The Na_In defect in bixbyite In2O3 (In site with C2 symmetry, charge state -2, free-carrier scattering neglected, defect concentration 1 × 10²⁰ cm⁻³) was studied in PBEsol (partly with r²SCAN force constants) + T-matrix and Boltzmann transport (remark: the same calculation in r2SCAN missed its lab check on dopants that give free carriers; the defect's scattering is probably a little low; the change in the bonds probably reaches beyond the atoms calculated), where its reduction of the lattice thermal conductivity at 300 K equals 9.2 % and its added thermal resistivity at 300 K equals 7.9 m K/kW.
Interstitial Rh in wurtzite GaN (P63mc) (charge 0, spin 1/2, about C1 symmetry, nucleus: Rh with 3 N at 1.92 to 2.29 Å and 5 Ga at 2.21 to 2.62 Å, part of the defect and with the most spin) was studied in HSE06 hybrid DFT, where its net spin on the atom (in its Voronoi cell) equals 0.604 electrons, its net s spin on the atom (in its PAW sphere) equals 0.003 electrons, its net p spin on the atom (in its PAW sphere) equals 0.006 electrons, its net d spin on the atom (in its PAW sphere) equals 0.580 electrons and its net f spin on the atom (in its PAW sphere) equals 0.001 electrons.
Within ωB97M-V/C-PCM//B3LYP-D4, the reaction GeH2(GeH3)-GeH3 + OH⁻ (Ge-Ge cleavage, aqueous, Ge cluster model) (1 extra explicit H2O, 1 M etchant, direct path, no adduct) (remark: this method missed its lab check; the change with temperature is unreliable; with so few waters the barrier may be far off; ωB97M-V's barriers for Ge and SiGe are far above those from measured etch rates) is found to have a log10 of the Eyring rate per bond in s⁻¹ (80 °C, 1 mol/L of etchant) of 0.9.
An O atom (bonded to 1 In and 2 Ga; 3.86 Å from the defect) at an O vacancy holding two H (charge 0; as two H on metals; the missing O was bonded to 1 In and 2 Ga; nearest metals Ga at 2.0 Å, In at 2.0 Å, Ga at 2.4 Å, Ga at 3.0 Å and Ga at 3.2 Å) in amorphous In-Ga-O with In:Ga = 1:5 was studied in r2SCAN meta-GGA (remark: not checked against measurements; a learned potential made the glass; with the core hole its sign may differ), where its initial-state O 1s binding-energy shift (relative to its element's mean in the defect-free film) equals 0.50 eV and its initial-state O 1s binding-energy shift (relative to the same atom without the defect) equals 0.13 eV.
An ordered monolayer of the phosphonic acid C10H6F17O3P (R-PO(OH)2 → RPO3* + H2, R = 1H,1H,2H,2H-perfluorodecyl) on bare Al(111) (2.9 molecules per nm², 1 per cell) was studied in optB88-vdW on rev-vdW-DF2 geometries (remark: this kind of calculation missed its lab check; such changes were mostly too negative; noisy by about 0.05 eV; a thicker slab binds a little more weakly), where its change in work function on coating equals 0.85 eV.
Within r2SCAN meta-GGA, F_i defect in amorphous In-Ga-Zn oxide, cation ratio In:Ga:Zn = 3:1:2 (remark: a learned potential made the glass; not checked against measurements; a lower hop is often missed; one hop doesn't show how mobile it is) is found to have a standard deviation over sites of the lowest single-hop barrier (charge -1, F moves to another place) of 0.45 eV.
BF3 adsorbed on the hydroxylated (0001) surface of wurtzite ZnO with 5.6 bridging OH per nm² (molecular adsorption, coverage 0.92 nm⁻²) was studied in r²SCAN+rVV10 (remark: the slab has an unscreened polarization field; a bond of the surface opens), where its shortest bond from adsorbate F to surface Zn equals 2.09 Å, its shortest bond from adsorbate B to surface O equals 1.43 Å and its largest change in B-F bond length on adsorption equals 0.168 Å.
Within RPBE//r²SCAN+rVV10, the etch step (*O)2SiF2 + CF3(g) → (*O)SiF2• + *OCF3 (CF3• breaking the Si-O back bond, from the O side; once the site has reacted with 1 HF) on (101)-oriented SiO2 in the alpha-cristobalite phase with 4.9 surface F atoms per nm² (1.63 nm² slab model) (remark: not checked against measurements) is found to have an adsorption energy before reaction (negative if bound) of 0.19 eV and a reaction energy (from the separated reactants to the product, at the best site found) of 2.11 eV.
Within harmonic transition-state theory on rev-vdW-DF2, the reaction (CH3)2NNH2* → N(CH3)2* + NH2* on Ru(0001) precovered with 1.9 (MeCp) per nm² (lateral cell area: 1.59 nm²) (remark: this method missed its lab check on clean surfaces' barriers; may be too fast, as any rise to the separated fragments isn't counted) is found to have a log10 of the forward rate constant in s⁻¹ (200 °C) of 10.5, a log10 of the forward rate constant in s⁻¹ (300 °C) of 11.0 and a log10 of the forward rate constant in s⁻¹ (400 °C) of 11.4.
The reaction Zr(NH2)2* + F* + NH3(g) → Zr(NH2)3* + HF(g) at a top Zr atom (originally bonded to 6 F; already out on the surface, 6.4 Å from its lattice site) on fluorinated monoclinic ZrO2(-111), with 18.0 F per nm² (in a rebuilt form of the surface, 1.33 nm² cell) was studied in HSE06-D3(BJ)//r²SCAN+rVV10 (remark: not checked against measurements; a state may be metastable; includes a rearrangement of the surface; the surface has many rebuilt forms, and lower ones may exist; the surface is metastable, as it has a lower form), where its reaction energy of the ligand's uptake equals 0.17 eV.
One impact of a neutral 15 eV Ar atom on silicon (100) (clean p(2×2) buckled-dimer starting surface, added chlorine coverage 10.2 nm⁻²) (normal-incidence trajectory, lateral offset 1.55 Å from Cl (0.7 Å below top) and 1.81 Å from Cl (1.9 Å below top), T = 0 K, evaluated when the force on the projectile is greatest) was studied in r²SCAN molecular dynamics (remark: one trajectory, not a mean), where its force on the projectile equals 11.1 eV/Å, its distance from the projectile to the nearest Cl atom equals 2.07 Å and its depth of the projectile (below the host's highest atom, negative above it) equals -0.35 Å.
A Si atom (bonded to 4 Si at 2.35 to 2.42 Å; 1.3 Å from the defect's centre; 0.5 Å into the Si0.75Ge0.25 from the interface) at an O vacancy (charge 0; 0.6 Å into the amorphous SiO2 from the interface) in a stack of SiO2 on Si0.75Ge0.25(110) pseudomorphic to Si was studied in HSE06 ΔSCF (remark: atoms' shifts narrowly missed their lab check; one small model of the interface; the frozen core made Si's shifts 12% too large in test molecules), where its core-level Si 2p binding-energy shift (relative to the same atom without the defect) equals -0.65 eV.
Within HISS, a Ge dangling bond (backed by three Ge) with B in place of the Ge near the interface of HfO2 on Ge(001) (0.6 Å into the Ge from interface 2, the lower (001) face of Ge against HfO2) (remark: one site in one model; not checked against measurements) is found to have a passivation reaction energy (negative if exothermic) exchanging atoms with α-rhombohedral B and Ge (Fermi level at mid-gap of Ge) of 1.43 eV.
Within r²SCAN on r²SCAN+rVV10 geometries, reacted SiMe3Cl (split into C3H9Si (on O) and Cl (on Zr)) on hydroxylated monoclinic ZrO2(001) surface (7.5 bridging OH/nm²) (0.93 nm⁻² coverage) (remark: other products may be lower) is found to have a shift of the vacuum level by the adsorbate (relative to the adsorbate-free surface) of -0.06 eV.
An O atom (bonded to 3 Al at 1.79 to 1.86 Å; 2.7 Å from the defect's centre; 1.2 Å into the amorphous Al2O3 from the interface) at an O vacancy (charge 0; 1.1 Å into the amorphous In3GaZn2O8 from the interface) in a stack of amorphous Al2O3/amorphous In3GaZn2O8 heterostructure was studied in HSE06 ΔSCF (remark: atoms' shifts narrowly missed their lab check; one small model of the interface; includes a wider rearrangement of the stack; atoms move off their sites), where its core-level O 1s binding-energy shift (relative to the mean line inside the amorphous Al2O3 without the defect) equals 0.48 eV.
The etch step (*N)2(*NH)Ti(NH2) + HCl(g) → (*N)2(*NH)TiCl + NH3(g) (HCl replacing NH2; Ti in place of the reacting Si atom) on NH2/NH-terminated β-Si3N4(0001) (6.0 NH2/nm², 6.0 NH/nm²) (1.50 nm² slab model) was studied in rev-vdW-DF2//r²SCAN+rVV10 (remark: not checked against measurements), where its reaction energy (from the separated reactants to the separated products) equals -1.30 eV, its reaction energy (from the separated reactants to the adsorbed products, before desorption) equals -1.41 eV and its desorption energy of the gaseous product equals 0.11 eV.